Computed values

Compound, Symmetry, Theory, Result
Mn2SiB2, P4/mbm, r²SCAN, density ρ 5.99 g cm⁻³; ΔE vs. competing phases 93 meV per atom; cohesive energy (E_coh) 4.98 eV per atom; density of states at the Fermi level 0.25 per eV per atom
BiAl(BO3)2, C2, r²SCAN, volume per atom 13 Å3/atom
K2AuBi, Cmcm, HSE, computed minimum direct energy gap 1.58 eV; computed electronic band gap Eg with SOC included 1.32 eV
Th2C2Sb, C2/m, r²SCAN, net spin moment 0.0 μ_B/atom